First-principles data

PBEsol + Boltzmann transport with a constant mean free path gives Hf$_3$Si$_2$ (P4/mbm, no. 127) (r2SCAN lattice parameters and atomic positions) (remark: the same calculation in r2SCAN missed its lab check; a component's sign depends on the scattering that is assumed) a normal Hall coefficient at 295 K (low field along a, negative for n-type conduction) of 1.67 ×10⁻¹⁰ m³/C, a normal Hall coefficient at 295 K in a weak magnetic field parallel to c (negative for n-type conduction) of 1.49 ×10⁻¹⁰ m³/C and a 295 K ordinary Hall coeff. (low field, avg. over directions, − for electrons, + for holes) of 1.61 ×10⁻¹⁰ m³/C. LAK + Boltzmann transport with a constant relaxation time predicts that BaAg (Pnma, no. 62) (r²SCAN geometry, b < c < a setting) (remark: the same calculation in r2SCAN missed its lab check on Hall coefficients for a constant mean free path; the mean Hall coefficient's sign depends on the scattering that is assumed) has a normal Hall coefficient at 295 K (low field along a, negative for n-type conduction) of 4.05 ×10⁻¹⁰ m³/C, a weak-field ordinary Hall coefficient at 295 K with the magnetic field along the b axis of -11.0 ×10⁻¹⁰ m³/C, a normal Hall coefficient at 295 K in a weak magnetic field parallel to c (negative for n-type conduction) of 6.42 ×10⁻¹⁰ m³/C and a 295 K ordinary Hall coeff. (low field, avg. over directions, − for electrons, + for holes) of -0.177 ×10⁻¹⁰ m³/C. LAK + Boltzmann transport with a constant relaxation time gives Cr$_5$B$_3$ (I4/mcm, no. 140) (r2SCAN lattice parameters and atomic positions) (remark: the same calculation in r2SCAN missed its lab check on Hall coefficients for a constant mean free path) a normal Hall coefficient at 295 K (low field along a, negative for n-type conduction) of -1.94 ×10⁻¹⁰ m³/C, a normal Hall coefficient at 295 K in a weak magnetic field parallel to c (negative for n-type conduction) of -3.27 ×10⁻¹⁰ m³/C and a 295 K ordinary Hall coeff. (low field, avg. over directions, − for electrons, + for holes) of -2.38 ×10⁻¹⁰ m³/C. LAK + Boltzmann transport with a constant mean free path predicts that LaPt (Cmcm) (r2SCAN structure, axes a < c < b) (remark: the same calculation in r2SCAN missed its lab check) has a normal Hall coefficient at 295 K (low field along a, negative for n-type conduction) of -1.94 ×10⁻¹⁰ m³/C, a weak-field ordinary Hall coefficient at 295 K with the magnetic field along the b axis of -0.540 ×10⁻¹⁰ m³/C, a normal Hall coefficient at 295 K in a weak magnetic field parallel to c (negative for n-type conduction) of -0.665 ×10⁻¹⁰ m³/C and a 295 K ordinary Hall coeff. (low field, avg. over directions, − for electrons, + for holes) of -1.05 ×10⁻¹⁰ m³/C. r²SCAN + Boltzmann transport with a constant relaxation time predicts that Sc$_3$As$_2$ (Pnma, no. 62) (r²SCAN meta-GGA geometry, axes labelled c, a, b from longest to shortest) (remark: this method missed its lab check on Hall coefficients for a constant mean free path; the mean Hall coefficient's sign depends on the scattering that is assumed; so anisotropic that a polycrystal's value can lie far from the mean) has a normal Hall coefficient at 295 K (low field along a, negative for n-type conduction) of -1.22 ×10⁻¹⁰ m³/C, a weak-field ordinary Hall coefficient at 295 K with the magnetic field along the b axis of 15.5 ×10⁻¹⁰ m³/C, a normal Hall coefficient at 295 K in a weak magnetic field parallel to c (negative for n-type conduction) of -0.376 ×10⁻¹⁰ m³/C and a 295 K ordinary Hall coeff. (low field, avg. over directions, − for electrons, + for holes) of 4.63 ×10⁻¹⁰ m³/C. LAK + Boltzmann transport with a constant mean free path gives LiRhSn$_4$ (I4/mcm, no. 140) (r2SCAN lattice parameters and atomic positions) (remark: the same calculation in r2SCAN missed its lab check; a component's sign depends on the scattering that is assumed; may not be converged; so anisotropic that a polycrystal's value can lie far from the mean) a normal Hall coefficient at 295 K (low field along a, negative for n-type conduction) of -6.33 ×10⁻¹⁰ m³/C, a normal Hall coefficient at 295 K in a weak magnetic field parallel to c (negative for n-type conduction) of 5.23 ×10⁻¹⁰ m³/C and a 295 K ordinary Hall coeff. (low field, avg. over directions, − for electrons, + for holes) of -2.47 ×10⁻¹⁰ m³/C. LAK + Boltzmann transport with a constant relaxation time predicts that Lu$_3$Cu$_4$Ge$_4$ (Immm, no. 71) (r2SCAN-relaxed structure, a < b < c) (remark: the same calculation in r2SCAN missed its lab check on Hall coefficients for a constant mean free path; a component's sign depends on the scattering that is assumed; so anisotropic that a polycrystal's value can lie far from the mean) has a normal Hall coefficient at 295 K (low field along a, negative for n-type conduction) of 6.25 ×10⁻¹⁰ m³/C, a weak-field ordinary Hall coefficient at 295 K with the magnetic field along the b axis of -0.083 ×10⁻¹⁰ m³/C, a normal Hall coefficient at 295 K in a weak magnetic field parallel to c (negative for n-type conduction) of 9.46 ×10⁻¹⁰ m³/C and a 295 K ordinary Hall coeff. (low field, avg. over directions, − for electrons, + for holes) of 5.21 ×10⁻¹⁰ m³/C. r²SCAN + spin-orbit coupling + Boltzmann transport with a constant mean free path predicts that SrAuIn (Pnma, no. 62) (r²SCAN meta-GGA geometry, axes labelled c, a, b from longest to shortest) (remark: the same calculation in r2SCAN missed its lab check; the mean Hall coefficient's sign depends on the scattering that is assumed) has a normal Hall coefficient at 295 K (low field along a, negative for n-type conduction) of -1.23 ×10⁻¹⁰ m³/C, a weak-field ordinary Hall coefficient at 295 K with the magnetic field along the b axis of -1.48 ×10⁻¹⁰ m³/C, a normal Hall coefficient at 295 K in a weak magnetic field parallel to c (negative for n-type conduction) of 1.37 ×10⁻¹⁰ m³/C and a 295 K ordinary Hall coeff. (low field, avg. over directions, − for electrons, + for holes) of -0.447 ×10⁻¹⁰ m³/C. r²SCAN + Boltzmann transport with a constant mean free path gives Hf$_3$Au$_2$Al (Fd$\bar{3}$m, no. 227) (r2SCAN lattice parameters and atomic positions) (remark: this method missed its lab check; the bands' parts of the mean Hall coefficient nearly cancel, so unequal scattering could change even its sign) a weak-field ordinary Hall coefficient at 295 K of 2.79 ×10⁻¹⁰ m³/C. RPBE + Boltzmann transport with electron-phonon scattering gives NbAu$_2$ (P6/mmm, no. 191) (remark: the same calculation in r2SCAN missed its lab check on Hall coefficients for a constant mean free path; the lattice has imaginary phonons at 295 K in one or more functionals; so anisotropic that a polycrystal's value can lie far from the mean) a normal Hall coefficient at 295 K (low field along a, negative for n-type conduction) of 2.31 ×10⁻¹⁰ m³/C, a normal Hall coefficient at 295 K in a weak magnetic field parallel to c (negative for n-type conduction) of 16.5 ×10⁻¹⁰ m³/C, a 295 K ordinary Hall coeff. (low field, avg. over directions, − for electrons, + for holes) of 7.04 ×10⁻¹⁰ m³/C and a phonon-limited μ$_H$ at 295 K (from directional averages) of 29 cm²/Vs. r²SCAN + Boltzmann transport with a constant relaxation time predicts that Bi$_5$Cu$_4$S$_{10}$ (C2/m, no. 12) (r²SCAN geometry, b < c < a setting) (remark: this method missed its lab check on Hall coefficients for a constant mean free path; a component's sign depends on the scattering that is assumed; so anisotropic that a polycrystal's value can lie far from the mean) has a 295 K ordinary Hall coeff. (low field, avg. over directions, − for electrons, + for holes) of 2.96 ×10⁻¹⁰ m³/C. r²SCAN + Boltzmann transport with a constant mean free path gives B2 AuCd (Pm$\bar{3}$m, no. 221) (r2SCAN lattice parameters and atomic positions) (remark: this method missed its lab check; the lattice has imaginary phonons at 295 K in one or more functionals; the mean Hall coefficient's sign depends on the scattering that is assumed) a weak-field ordinary Hall coefficient at 295 K of 0.412 ×10⁻¹⁰ m³/C. r²SCAN + Boltzmann transport with a constant relaxation time predicts that ScAuGe (P6$_3$mc, no. 186) (r2SCAN lattice parameters and atomic positions) (remark: this method missed its lab check on Hall coefficients for a constant mean free path; its Fermi surface is small, so slight doping could change this greatly; a component's sign depends on the scattering that is assumed) has a normal Hall coefficient at 295 K (low field along a, negative for n-type conduction) of 198 ×10⁻¹⁰ m³/C, a normal Hall coefficient at 295 K in a weak magnetic field parallel to c (negative for n-type conduction) of 301 ×10⁻¹⁰ m³/C and a 295 K ordinary Hall coeff. (low field, avg. over directions, − for electrons, + for holes) of 232 ×10⁻¹⁰ m³/C. PBEsol + Boltzmann transport with a constant mean free path gives Mo$_3$Ir (Pm$\bar{3}$n, no. 223) (r2SCAN lattice parameters and atomic positions) (remark: the same calculation in r2SCAN missed its lab check; the lattice has imaginary phonons at 295 K in one or more functionals; the mean Hall coefficient's sign depends on the scattering that is assumed) a weak-field ordinary Hall coefficient at 295 K of 0.633 ×10⁻¹⁰ m³/C. LAK + Boltzmann transport with a constant relaxation time predicts that CsCl-type LaZn (Pm$\bar{3}$m, no. 221) (r2SCAN lattice parameters and atomic positions) (remark: the same calculation in r2SCAN missed its lab check on Hall coefficients for a constant mean free path; the lattice has imaginary phonons at 295 K in one or more functionals) has a weak-field ordinary Hall coefficient at 295 K of -2.63 ×10⁻¹⁰ m³/C. HSE06 + Boltzmann transport with a constant relaxation time gives HfMo2 (Fd-3m) (r2SCAN structure) (remark: the same calculation in r2SCAN missed its lab check on Hall coefficients for a constant mean free path) a weak-field ordinary Hall coefficient at 295 K of 0.789 ×10⁻¹⁰ m³/C. r²SCAN + spin-orbit coupling + Boltzmann transport with a constant mean free path gives CaZnPb (P6$_3$/mmc, no. 194) (r2SCAN lattice parameters and atomic positions) (remark: the same calculation in r2SCAN missed its lab check; the mean Hall coefficient's sign depends on the scattering that is assumed; so anisotropic that a polycrystal's value can lie far from the mean) a normal Hall coefficient at 295 K (low field along a, negative for n-type conduction) of -32.6 ×10⁻¹⁰ m³/C, a normal Hall coefficient at 295 K in a weak magnetic field parallel to c (negative for n-type conduction) of -32.5 ×10⁻¹⁰ m³/C and a 295 K ordinary Hall coeff. (low field, avg. over directions, − for electrons, + for holes) of -32.6 ×10⁻¹⁰ m³/C. r²SCAN + Boltzmann transport with a constant relaxation time predicts that CsCl-type LaTl (r2SCAN lattice parameters and atomic positions) (remark: this method missed its lab check on Hall coefficients for a constant mean free path; the mean Hall coefficient's sign depends on the scattering that is assumed) has a weak-field ordinary Hall coefficient at 295 K of -10.7 ×10⁻¹⁰ m³/C. HSE06 + Boltzmann transport with a constant relaxation time predicts that ε1-Cu3Ge (Pmmn) (r2SCAN structure, axes a < c < b) (remark: the same calculation in r2SCAN missed its lab check on Hall coefficients for a constant mean free path) has a normal Hall coefficient at 295 K (low field along a, negative for n-type conduction) of 0.904 ×10⁻¹⁰ m³/C, a weak-field ordinary Hall coefficient at 295 K with the magnetic field along the b axis of 0.254 ×10⁻¹⁰ m³/C, a normal Hall coefficient at 295 K in a weak magnetic field parallel to c (negative for n-type conduction) of 1.07 ×10⁻¹⁰ m³/C and a 295 K ordinary Hall coeff. (low field, avg. over directions, − for electrons, + for holes) of 0.741 ×10⁻¹⁰ m³/C. HSE06 + Boltzmann transport with a constant relaxation time predicts that Hf$_3$Cu$_4$Si$_2$ (P$\bar{6}$2m, no. 189) (r2SCAN lattice parameters and atomic positions) (remark: the same calculation in r2SCAN missed its lab check on Hall coefficients for a constant mean free path; the mean Hall coefficient's sign depends on the scattering that is assumed) has a normal Hall coefficient at 295 K (low field along a, negative for n-type conduction) of -1.64 ×10⁻¹⁰ m³/C, a normal Hall coefficient at 295 K in a weak magnetic field parallel to c (negative for n-type conduction) of 4.61 ×10⁻¹⁰ m³/C and a 295 K ordinary Hall coeff. (low field, avg. over directions, − for electrons, + for holes) of 0.444 ×10⁻¹⁰ m³/C. PBEsol + Boltzmann transport with a constant mean free path gives KRh$_2$P$_2$ (I4/mmm, no. 139) (r2SCAN lattice parameters and atomic positions) (remark: the same calculation in r2SCAN missed its lab check; a component's sign depends on the scattering that is assumed; so anisotropic that a polycrystal's value can lie far from the mean) a normal Hall coefficient at 295 K (low field along a, negative for n-type conduction) of -7.29 ×10⁻¹⁰ m³/C, a normal Hall coefficient at 295 K in a weak magnetic field parallel to c (negative for n-type conduction) of -7.31 ×10⁻¹⁰ m³/C and a 295 K ordinary Hall coeff. (low field, avg. over directions, − for electrons, + for holes) of -7.30 ×10⁻¹⁰ m³/C. PBEsol + Boltzmann transport with a constant mean free path gives Heusler Ni$_2$HfAl (r2SCAN lattice parameters and atomic positions) (remark: the same calculation in r2SCAN missed its lab check; the mean Hall coefficient's sign depends on the scattering that is assumed) a weak-field ordinary Hall coefficient at 295 K of 0.118 ×10⁻¹⁰ m³/C. r²SCAN + Boltzmann transport with a constant mean free path gives L12 ZrRh$_3$ (Pm$\bar{3}$m, no. 221) (r2SCAN lattice parameters and atomic positions) (remark: this method missed its lab check) a weak-field ordinary Hall coefficient at 295 K of 1.15 ×10⁻¹⁰ m³/C. PBEsol + Boltzmann transport with a constant relaxation time gives Heusler ScPd$_2$Sn (Fm$\bar{3}$m, no. 225) (r2SCAN lattice parameters and atomic positions) (remark: the same calculation in r2SCAN missed its lab check on Hall coefficients for a constant mean free path) a weak-field ordinary Hall coefficient at 295 K of 3.83 ×10⁻¹⁰ m³/C.